Simulation summary

[RPBE on r2SCAN+rVV10 geometries] Hf adatom on free-standing 1L 1H-WS2 with one V_W point defect (remark: the same calculation in r2SCAN+rVV10 missed its lab check): E_sheet + E_free atom − E_sheet+atom at the most stable site = 12.39 eV, lowest-energy-site energy with respect to an adatom on the pristine monolayer = -11.05 eV
[HSE06 on r2SCAN+rVV10 geometries] layered hexagonal Al0.83Sc0.17N doped with 2.08 cat% Gd, held flat, stress-free, one quasi-random Al39Sc8GdN48 cell (remark: this method missed its lab check; 4f levels left out): calculated band gap (counting any defect levels) = 3.42 eV
[LC-ωPBE-D3(BJ)/SMD//B3LYP-D4] aqueous reaction GeH3-OH + HCl (Ge-O bond cleavage), 3 further explicit waters, etchant at 1 mol/L, its parts already together, associative path (remark: this method missed its lab check; no saddle was found, so a constrained structure stands in for it): Gibbs free energy of TS2 (Ge–O bond cleavage) relative to the separated reactants at 25 °C = -0.2 kJ/mol
[DFT-PBEsol] polar orthorhombic (Pca21) ZrO2 with Ce on 6.25% of the cation sites, (001) film at +3% biaxial strain, one quasi-random Zr30Ce2O64 cell, single domain, axis 1 the long one and 3 along the polarization as counted from fluorite (remark: not checked against measurements): effective piezoelectric coefficient d33,f of a clamped film along the film normal = -8.41 pm/V